First-principles data

bismuth scandium oxide (No. 161), interstitial O; r2SCAN with HSE06 band edges (remark: further charges may be stable); zero-phonon transition energy for electron capture by the q = 0 defect 2.40 eV; E_rel (e⁻ capture at q = 0) 2.72 eV
C18H12Lu2O14 (No. 2), C vacancy, 2i site at (0.13, 0.45, 0.08); r2SCAN+rVV10 with HSE06 band edges (remark: further charges may be stable); zero-phonon transition energy for electron capture by the q = +1 defect 3.87 eV; E_rel (e⁻ capture at q = +1) 0.47 eV; mean phonon energy Eph for capture of an electron by the +1 charge state 131 meV; classical NMP barrier (e⁻ capture, initial charge state +1) 6.11 eV; peak emission energy Eem for electron capture at charge +1 (if radiative) 3.40 eV; emission FWHM at 300 K for electron capture in charge state +1 0.59 eV
GaTeCl (No. 58), substitutional N on the Te site; r2SCAN+rVV10 with HSE06 band edges (remark: further charges may be stable); zero-phonon transition energy for electron capture by the q = 0 defect 2.20 eV; E_rel (e⁻ capture at q = 0) 0.56 eV; mean phonon energy Eph for capture of an electron by the 0 charge state 30 meV; HR factor S, lower limit (e⁻ capture, charge state 0) 18.6; classical NMP barrier (e⁻ capture, initial charge state 0) 1.21 eV; peak emission energy Eem for electron capture at charge 0 (if radiative) 1.64 eV
BaSi2O2N2 (Pbcn), Si vacancy; r2SCAN with HSE06 band edges; zero-phonon transition energy for electron capture by the q = +1 defect 2.69 eV; E_rel (e⁻ capture at q = +1) 1.73 eV; mean phonon energy Eph for capture of an electron by the +1 charge state 82 meV; HR factor S, lower limit (e⁻ capture, charge state +1) 21.1; classical NMP barrier (e⁻ capture, initial charge state +1) 0.13 eV; peak emission energy Eem for electron capture at charge +1 (if radiative) 0.96 eV